{"formula": "gaseous Si(OH)2", "case": "name: dihydroxosilicon", "xc": "binary-encounter-Bethe (BEB) theory on Hartree-Fock orbitals with an ωB97M-V threshold", "remark": "not checked against measurements", "Maxwellian electron-impact ionization rate coefficient at T_e = 2 eV [m³/s]": 1.8e-16, "Maxwellian electron-impact ionization rate coefficient at T_e = 3 eV [m³/s]": 1.4e-15, "Maxwellian electron-impact ionization rate coefficient at T_e = 5 eV [m³/s]": 8.4e-15, "Maxwellian electron-impact ionization rate coefficient at T_e = 10 eV [m³/s]": 4.3e-14}
{"formula": "Bi_ad on free-standing ML 2H-MoTe₂", "xc": "r²SCAN+rVV10", "remark": "not checked against measurements", "binding energy of the free neutral atom to the sheet (positive if bound) [eV]": 0.37}
{"formula": "decomposition of adsorbed NH₂NH to adsorbed NH₂ and adsorbed NH on the Ir(111) surface", "xc": "r²SCAN+rVV10//rev-vdW-DF2", "remark": "not checked against measurements", "reaction energy relative to isolated adsorbed species, without coadsorbate interactions [eV]": -1.12}
{"formula": "NH₃ on amorphous SiO₂ bearing 4.1 nm⁻² F", "case": "intact molecule, surface coverage 0.69 nm^-2", "xc": "r²SCAN+rVV10", "remark": "one small patch, and a learned potential made the glass; the surface is metastable, as it has a lower form", "net charge of the adsorbed species by Bader partitioning [e]": 0.07, "vacuum level shift upon adsorption [eV]": -0.81}
{"formula": "hydroxylated hexagonal La₂O₃(0001) surface at a coverage of 10.0 OH nm⁻²", "case": "surface O atom (bonded to H and 3 La, and to Hf of the adsorbate; donating an H bond to N; 0.1 Å below the adsorbate-free surface's top heavy atom) beside the adsorbed product of the step O-H* + Hf(NMe2)4 → O-Hf(NMe2)3* + HNMe2, adsorption density 0.83 nm⁻²", "xc": "PBEsol ΔSCF on r²SCAN+rVV10 geometries", "remark": "its lab check passed, but had no case like this; one of several forms of this termination; the surface is metastable, as it has a lower form; the substrate's O line converged slowly; the product may have lower forms; a little less sure, as it converged slowly", "O 1s binding energy shift relative to the substrate peak [eV]": 1.84}
{"formula": "rutile-type TiO₂–GeO₂ superlattice with (001) interfaces", "case": "3 and 3 cation planes in turn, stress-free, space group Amm2, the ideal rutile cell's axes a ≤ b, single domain at 0 K and fixed strain", "xc": "DFT-LDA", "remark": "the same calculation in r2SCAN+rVV10 missed its lab check; the cell is polar, so this may be a frozen ferroelectric's response; undoped rutile TiO2 comes out much too soft", "dielectric constant κ normal to the layers, averaged over the field range ±1 MV/cm": 25.4, "electric-field-induced polarisation along the stacking direction at 1 MV/cm [μC/cm2]": 2.16, "W_st (1 MV/cm, E ⊥ layers) [J/cm³]": 1.08}
{"formula": "AlCl3 adsorbed on bare β-Si3N4(0001)", "case": "coverage 0.67 per nm², reacted: split into Al (on N) and 3 × Cl (on Si), 3 Al-Cl bonds opened", "xc": "r²SCAN+rVV10", "remark": "not checked against measurements; counts from the monomer, though the vapour can be largely dimers; the surface is metastable, as it has a lower form; other products may be lower", "energy of reactive adsorption from the gas phase, negative for exothermic adsorption [eV]": -5.77}
{"formula": "CH₃CH₂CH₃ adsorbed at the (011) face of PtSi with Si termination (axis convention b < a < c)", "xc": "rev-vdW-DF2", "remark": "this method missed its lab check on binding energies", "G_ads (harmonic), 10 Pa, 200 °C [eV]": 0.75, "G_ads (harmonic), 10 Pa, 300 °C [eV]": 0.96, "G_ads (harmonic), 10 Pa, 400 °C [eV]": 1.17}
{"formula": "OH⁻-mediated cleavage of the Si-O bond of Si(CH₃)₃-OSi(CH₃)₃ in water", "case": "3 additional explicit H₂O, etchant at 1 mol L⁻¹, associative reaction path", "xc": "PBE0-D3(BJ)/SMD//B3LYP-D4", "remark": "this method missed its lab check", "activation free energy at 25 °C (largest rise from the reactants or any earlier minimum) [kJ/mol]": 95.9, "log10 k (Eyring, per bond, k in s⁻¹, 25 °C, 1 M etchant)": -4.0}
{"formula": "CH2CHC(O)CHCHC adsorbed on Rh(211)", "xc": "rev-vdW-DF2", "net charge of the adsorbed species by Bader analysis [e]": -0.85, "ΔΦ upon adsorption (1 adsorbate per 1.07 nm²) [eV]": -0.66, "highest harmonic wavenumber of the adsorbate [cm^-1]": 3052}
{"formula": "hydrogen interstitial near the heterointerface of an amorphous Al₂O₃ film on amorphous InGa₃Zn₂O₈", "case": "2.4 Å inside a-Al₂O₃ from interface 2, coordinated by 1 O (q = +1) or 2 Al (q = -1)", "xc": "HSE06 hybrid DFT", "remark": "one site in one model", "net spin polarization N↑ − N↓ in charge state 0 [μ_B]": 1, "IAO partial charge on H (charge state 0) [e]": 0.05, "largest atomic Hirshfeld spin population, on H, charge state 0 [μ_B]": 0.43}
{"formula": "Co at the Σ7 (321)[-111] symmetric tilt grain boundary in fcc Cu", "case": "one solute atom per 0.96 nm²", "xc": "RPBE", "remark": "only its sign in r2SCAN was checked against measurements", "Δ(2γ_int) per solute atom in the Rice-Wang model, solute at its most stable site on either fracture surface (negative = embrittling) [eV]": -0.05}
{"formula": "Si-terminated (111) surface of fluorite NiSi₂ after random deposition of 8.0 F atoms/nm² and annealing", "case": "average of 2 samples, as-cut top layer 0.78 Å above the next (Ni) layer, surface cell area 151 Å²", "xc": "r2SCAN meta-GGA", "mean Ni-F nearest-neighbour distance for bonds between added atoms and the substrate [Å]": 2.20, "mean Si-F nearest-neighbour distance for bonds between added atoms and the substrate [Å]": 1.60}
{"formula": "W self-diffusion along the Σ13 (431)[-111] symmetric tilt grain boundary in bcc W", "xc": "RPBE", "remark": "the same calculation in r2SCAN missed its lab check", "vacancy formation energy E_v^f (W) [eV]": 2.11, "energy required to form a W self-interstitial [eV]": 2.55}
{"formula": "surface reaction CH₃CH(CH₃)CH₂CH(CH₃)CH₃_ads → CH₃CH(CH₃)CH₂C(CH₃)CH₃_ads + H_ads on single-crystal Ru(101̄5)", "xc": "RPBE//rev-vdW-DF2", "remark": "not checked against measurements", "reaction energy relative to isolated adsorbed species, without coadsorbate interactions [eV]": 0.19}
{"formula": "gas-phase reaction e + N₂H₄ → N₂H₃ + H⁺ + 2e", "case": "parent molecule: hydrazine", "xc": "B2GP-PLYP-D3(BJ)//ωB97X-D3(BJ)", "remark": "this method's mean absolute error is over its lab check's limit", "reaction threshold energy from thermochemistry at 0 K [eV]": 16.93}
{"formula": "In-Ga-Zn oxide (amorphous, 4:1:1 metal atomic ratio)", "case": "O atom (bonded to 1 In, 1 Ga and 1 Zn at 1.81 to 2.08 Å), melt-quench model no. 2, without defects", "xc": "LAK on r²SCAN geometries", "remark": "such values missed their lab check; a learned potential made the glass", "nuclear quadrupole coupling constant C_Q of ¹⁷O [MHz]": 4.63}
{"formula": "the aqueous cleavage of the In-P bond of In(OH)2(H2O)-PH2 (a cluster model of InP) by HF", "case": "no further explicit waters, etchant at 1 mol/L, a path on which the metal first binds the new group", "xc": "ωB97M-V/SMD//B3LYP-D4", "remark": "this method missed its lab check; the change with temperature is unreliable; the metal has fewer neighbors than in many solids, so may react far more easily than its film; the metal may hold too few waters; ωB97M-V's barriers on metals are below measured ones", "Gibbs energy of activation at 80 °C taken as the largest increase from the reactants or any preceding minimum on or off the reaction path [kJ/mol]": 105.4, "log10 k (Eyring, per bond, k in s⁻¹, 80 °C, 1 M etchant)": -2.7}
{"formula": "OsOF₃⁻(g) → OsF₃⁻(g) + O(g)", "xc": "ωB97M-V//ωB97X-D3(BJ)", "remark": "not checked against measurements", "E_diss at 0 K [eV]": 6.01}
{"formula": "diamond cubic Si", "case": "pair made of a single vacancy and a H interstitial, charge +1, C3v symmetry, local vibrational mode: the highest of 2, mainly a stretch of Si-H", "xc": "PBEsol at r²SCAN's lattice", "harmonic frequency calculated in the 64-atom host supercell with one k-point [cm^-1]": 2017}
{"formula": "low-density amorphous InGaZnO₄ (5.53 g/cm³)", "case": "Ga atom (bonded to 4 O; 3.30 Å from the defect) at an O vacancy holding two H (charge 0; as two H on metals; the missing O was bonded to 4 In; nearest metals In at 2.1 Å, In at 2.3 Å, In at 2.3 Å, In at 2.5 Å and Zn at 3.5 Å)", "xc": "HSE06 on r²SCAN geometries", "remark": "such values missed their lab check; a learned potential made the glass; the structure isn't a minimum in HSE06", "nuclear quadrupole coupling constant C_Q of ⁷¹Ga [MHz]": 19.4}
{"formula": "Si2N2O", "sg": "Cmc21", "case": "interstitial Al, in the lowest form on its migration path", "xc": "HSE06 hybrid DFT", "remark": "not checked against measurements", "lowest eigenvalue of the elastic dipole tensor in charge state +1, with the Fermi level at the VBM (positive for lattice expansion) [eV]": 4.6, "elastic dipole tensor, middle principal component, q = +1, E_F at VBM, positive if the defect expands the lattice [eV]": 10.5, "maximum principal elastic dipole, charge +1, E_F − E_VBM = 0 (positive for expansion) [eV]": 10.9}
{"formula": "SiMeCl3 adsorbed on bare α-Al2O3(0001)", "case": "coverage 0.73 per nm², intact", "xc": "HSE06-D3//r²SCAN+rVV10", "remark": "not checked against measurements; at best metastable, as a reacted form is lower in r2SCAN+rVV10", "E_ad (negative values indicate attraction to the surface) [eV]": -1.11}
{"formula": "gas-phase dissociative electron attachment e⁻ + Zn(OH)(iPr-amd) → Zn(OH)⁻ + iPr-amd", "case": "iPr-amd: N,N'-diisopropylacetamidinato", "xc": "r²SCAN-D4//ωB97X-D3(BJ)", "remark": "not checked against measurements", "reaction threshold energy from thermochemistry at 0 K [eV]": 2.07}
{"formula": "GaAs", "sg": "F4̄3m", "case": "As knock-on, PKA bonded to 4 Ga, 144-atom supercell, 0 K, recoil along [-0.08 -1 -0.75], 33° from the direction to a bonded neighbor, impact parameter 0.6 Å relative to the As atom 4.0 Å ahead", "xc": "r²SCAN molecular dynamics", "maximum PKA displacement at a recoil energy of 22.6 eV [Å]": 5.32, "maximum PKA displacement at a recoil energy of 24.8 eV [Å]": 5.74}
{"formula": "(La, Ta) co-doped monoclinic ZrO₂ (P21/c) with 6.25% La and 6.25% Ta on the cation sites", "case": "relaxed lattice parameters and positions (zero stress), one Zr₂₈La₂Ta₂O₆₄ SQS, no configurational averaging", "xc": "r²SCAN+rVV10", "mean BEC of La [e]": 4.35, "mean BEC of Zr [e]": 5.32, "mean BEC of Ta [e]": 6.34, "mean BEC of O [e]": -2.66}
{"formula": "P_Al at the Σ3 (112)[11̄0] STGB in CsCl-type NiAl", "case": "areal solute density 1/0.80 nm⁻²", "xc": "RPBE", "remark": "not checked against measurements", "energy of the solute at its most stable segregation site minus that on a substitutional site in bulk NiAl [eV]": -0.38}
{"formula": "Si0.5Ge0.5(100)-(2×1), with one H on each dimer atom", "case": "full inhibitor layer of (dimethylamino)trimethylsilane (bound by SiMe3(NMe2) + H* → SiC3H9* + C2H7N), 1.22 nm² cell, 2.4 molecules per nm²", "xc": "rev-vdW-DF2//r²SCAN+rVV10", "remark": "r2SCAN+rVV10 missed its lab check on layers' densities and losses; this layer may not form", "mean reaction energy per molecule [eV]": 0.01, "reaction energy of re-inserting the least stable molecule into the layer [eV]": 0.25}
{"formula": "the transition state of the gas-phase oxygen transfer RhCl(CO)2 + N2O → RhOCl(CO)2 + N2", "case": "triplet path", "xc": "ωB97X-D3(BJ)", "breaking N–O bond length [Å]": 1.31, "Mayer bond order for the N-O bond being cleaved": 1.15, "r_Rh–O (forming bond) [Å]": 2.21, "Mayer bond order between the bond-forming Rh and O atoms": 0.47}
{"formula": "SnTi₂C MAX phase", "xc": "RPBE", "unit-cell parameter a [Å]": 3.1973, "c [Å]": 13.9156, "expt.": "a = 3.163, c = 13.679 Å (211 MAX phase)"}
{"formula": "(101) surface of tetragonal (P42/nmc) Hf0.5Zr0.5O2", "case": "indexed on the primitive cell, bare, lowest termination found", "xc": "r²SCAN+rVV10", "remark": "not checked against measurements", "surface energy [J/m²]": 1.51}
{"formula": "Sr in place of Hf paired with a vacancy of O at the 180° domain wall on (100) in polar orthorhombic (Pca21) HfO2", "case": "with the tetragonal pattern reversed and the polar layers in register, charge 0, defect at (0, 0, 0) and (0.25, -0.25, 0.25) of the non-polar parent's cell, 3-fold O site, one defect per 51 Å² of wall", "xc": "HSE06 on r²SCAN+rVV10 geometries", "remark": "not checked against measurements; the wall slides freely from some places", "defect binding energy at the domain wall, where positive values favor binding [eV]": 1.434}